Computed values

[GGA-PBEsol] ordered Ge₀.₇₅Si₀.₂₅ in P3m1, (0001) biaxial strain, ε = -1.5%: strain component in the direction normal to (0001) = 0.557 %